Calculated properties

Formula & Case & Theory & Remark & I_IR per cell (E ⊥ surface) [km/mol] \\
\hline
SiO2(101) (α-cristobalite, 4.9 single silanols/nm²) & band of the wag of NH2 bonded to N and Ru (mixed with the N-N stretch of NH2 bonded to N and Ru; skeletal bend at Ru bonded to two N and two O; one mode per cell) at the reacting site after the step O-Ru(EtCp)* + N2H4 → O-Ru(NHNH2)* + EtCpH (earlier: Ru(EtCp)(dmpd) binds at O-H and loses dmpd as Hdmpd; dmpd = 2,4-dimethylpentadienyl), 1.6 nm² cell & DFT-PBEsol & not checked against measurements; the product may have lower forms & 12 \\